orthorhombic Ba(OH)Br in Pnma, #62 by r²SCAN => net magnetization 0.00 μB per atom
tetragonal Ni2CoGa in I4/mmm, #139 by GGA-PBE => formation enthalpy -0.19 eV per atom
rhombohedral RbInSe2 in R-3m, #166 by r2SCAN+rVV10 => net magnetization 0.00 μB per atom
tetragonal Co2Ni3Al6 in P4/mmm, #123 by r²SCAN => max. atomic moment 1.10 μ_B, magnetization 0.20 T, Fermi-level spin polarization magnitude 14 %, FM stabilisation energy against the most favourable competing order 2 meV per magnetic atom
monoclinic OsO4 in C2/c, #15 by r²SCAN => volumetric mass density 5.23 g/cm^3, energy relative to the most stable decomposition products -174 meV/atom, E_coh 4.92 eV per atom; vs experiment: density 4.906 g/cm³ (monoclinic, 295 K)
BaCo2S3 in Cmcm by r²SCAN => net magnetization 0.00 μB per atom
K2MnPF in P4/nmm by r²SCAN => formation enthalpy -1.56 eV per atom
Cs2SeO3 in P-3m1 by r2SCAN+rVV10 => volumetric mass density 4.48 g/cm^3, E_coh 3.77 eV per atom